| compound | method | remark | rate constant k(25 °C) per path for descent of the step by the exchange mechanism [s⁻¹] | rate constant k(100 °C) per path for descent of the step by the exchange mechanism [s⁻¹] | rate constant k(250 °C) per path for descent of the step by the exchange mechanism [s⁻¹] |
|---|---|---|---|---|---|
| single Cu adatom at an A-type step on Cu(111) with Sn in every other edge site | transition-state theory on r²SCAN+rVV10 | this method missed its lab check on barriers; the adatom is metastable, as it's lower once it enters or rearranges the surface; the added element's arrangement is assumed; the prefactor is assumed, and may be tenfold off | 3.2e+09 | 1.2e+10 | 5.1e+10 |